Ho2PSe in No. 59 | r2SCAN meta-GGA (remark: 4f moments left out) | magnetization M: 0.00 μB per atom
CaGeN in No. 129 | r2SCAN meta-GGA | magnetization M: 0.00 μB per atom
Th3Ni3Sn4 in I-43d | r2SCAN meta-GGA | magnetization M: 0.00 μB per atom
half-Heusler TiFeTe | r²SCAN+rVV10 | magnetization M: 0.00 μB per atom
In8Se in No. 139 | r²SCAN+rVV10 | magnetization M: 0.00 μB per atom
CaHf2P3 in P-3m1 | r2SCAN meta-GGA | magnetization M: 0.00 μB per atom
CuY3SiS7 in No. 173 | HSEsol | magnetization M: 0.00 μB per atom
LaPd2Zn9 in I41/amd | r2SCAN meta-GGA | magnetization M: 0.00 μB per atom
Rh4GeSb3 in Pm | r²SCAN+rVV10 | magnetization M: 0.00 μB per atom
ZrHfC in No. 74 | r2SCAN meta-GGA | magnetization M: 0.00 μB per atom
ZnY3Si2 in No. 62 | r2SCAN meta-GGA | magnetization M: 0.00 μB per atom
WV8In7O32 in No. 12 | r2SCAN meta-GGA (remark: the magnetic order is undecided) | magnetization M: 0.06 μB per atom